Calculated properties

BKS (force field) run on β-cristobalite SiO2 (No. 227), biaxially strained by -2% in the (110) plane finished: ΔE vs. the undeformed cell = 11.47 meV atom⁻¹, average in-plane stress (σ_xx + σ_yy)/2 (tensile > 0) = -5.423 GPa
SevenNet-l3i5 (machine-learned potential) run on RuMnO4 (No. 47), -3% biaxial strain in (001), no Poisson relaxation finished: ΔE vs. the undeformed cell = 36.07 meV atom⁻¹, average in-plane stress (σ_xx + σ_yy)/2 (tensile > 0) = -20.98 GPa
PBEsol run on RuCoAl2 (No. 139), [100] axis strained uniaxially by +2% finished: ΔE vs. the undeformed cell = 4.543 meV atom⁻¹, σ_uniaxial (tensile > 0) = 6.027 GPa
MACE-MPA-0 (machine-learned potential) run on BiScSTe2, sheet, biaxial in-plane strain ε = +3% finished: ΔE vs. the undeformed cell = 11.84 meV atom⁻¹, mean normal membrane stress (tension positive) = 2.045 N/m
PBEsol run on wurtzite GaP (No. 186), [11-20] axis strained uniaxially by +0.5% finished: ΔE vs. the undeformed cell = 0.179 meV atom⁻¹, σ_uniaxial (tensile > 0) = 0.697 GPa
MACE-MPA-0 (machine-learned potential) run on TiNiSi2 (No. 123), [001] axis strained uniaxially by +3% finished: ΔE vs. the undeformed cell = 5.793 meV atom⁻¹, σ_uniaxial (tensile > 0) = 5.114 GPa
SevenNet-0 (machine-learned potential) run on MgCdTe2 (No. 156), [1-100]–[0001] shear strain: +3% finished: ΔE vs. the undeformed cell = 0.958 meV atom⁻¹, stress in shear = 0.288 GPa
r²SCAN run on zinc-blende HgSe (No. 216), biaxially strained by +2.4% in the (001) plane finished: ΔE vs. the undeformed cell = 3.427 meV atom⁻¹, average in-plane stress (σ_xx + σ_yy)/2 (tensile > 0) = 0.792 GPa
LDA run on Y3ScCu4 (No. 229), biaxially strained by +3% in the (001) plane (remark: doubtful) finished: ΔE vs. the undeformed cell = 13.68 meV atom⁻¹
rigid-ion Morse (force field) run on SnGeSi2O8 (No. 6), +2% biaxial strain in (010), no Poisson relaxation finished: ΔE vs. the undeformed cell = 14.01 meV atom⁻¹, average in-plane stress (σ_xx + σ_yy)/2 (tensile > 0) = 11.19 GPa
SCAN run on CuAu-ordered GaAlN2, biaxially strained by -2% in the (001) plane finished: ΔE vs. the undeformed cell = 9.292 meV atom⁻¹, average in-plane stress (σ_xx + σ_yy)/2 (tensile > 0) = -5.982 GPa
PBE run on Mg2CdZnSe4 (Pm), +2% uniaxial strain along [100], other dimensions held finished: ΔE vs. the undeformed cell = 2.669 meV atom⁻¹, σ_uniaxial (tensile > 0) = 1.586 GPa
PET-OMat-S (machine-learned potential) run on W3Mo2 (C2/m), +1.6% biaxial strain in the (001) plane, other dimensions held finished: ΔE vs. the undeformed cell = 15.76 meV atom⁻¹, average in-plane stress (σ_xx + σ_yy)/2 (tensile > 0) = 9.495 GPa
MACE-MPA-0 (machine-learned potential) run on gamma′-Fe3PdN, biaxially strained by +2.4% in the (001) plane finished: ΔE vs. the undeformed cell = 9.300 meV atom⁻¹, average in-plane stress (σ_xx + σ_yy)/2 (tensile > 0) = 5.295 GPa
PET-OMat-S (machine-learned potential) run on Ni2Cu3Al2 (R3m), -2% biaxial strain in the (0001) plane finished: ΔE vs. the undeformed cell = 7.756 meV atom⁻¹, average in-plane stress (σ_xx + σ_yy)/2 (tensile > 0) = -5.221 GPa
PBEsol run on Pb2ZrTiO6 (No. 107), [001] axis strained uniaxially by +1.6% finished: ΔE vs. the undeformed cell = 0.609 meV atom⁻¹, σ_uniaxial (tensile > 0) = 1.069 GPa